formula & system & method & remark & segregation energy relative to the middle of the film (negative = favorable) [eV per Y] \\
\hline
free-standing HfO$_{2}$ slab (parent phase: polar orthorhombic Pca21, orientation: (100), cation layers: 6) & c-axis polarization, clean 1×2 cell, 1 substitutional Y on Hf and 1 interstitial H per 51 Å² cell, dopants in the surface layer of cations & r2SCAN+rVV10 & this method missed its lab check; the doped film is only metastable; the doped film is only metastable with the dopants in the middle & -1.843 \\
m-Hf$_{0.5}$Zr$_{0.5}$O$_{2}$ ($\bar{1}$11) slab in vacuum (P21/c, 6 cation layers) & Hf and Zr in alternate planes, 2×1 cell, bare, doped with 2 Y for Hf and 1 O vacancy per 88 Å² cell, dopants in the outermost cation layer & LDA on r2SCAN+rVV10 geometries & the same calculation in r2SCAN+rVV10 missed its lab check & -1.175 \\
6-cation-layer rutile (P42/mnm) GeO$_{2}$(110) slab in vacuum & 2×1 in-plane supercell, bare slab, 2 Y replacing Ge plus 1 O vacancy in a 36 Å² cell, dopants in the topmost cation layer & LDA on r2SCAN+rVV10 geometries & the same calculation in r2SCAN+rVV10 missed its lab check & -1.515 \\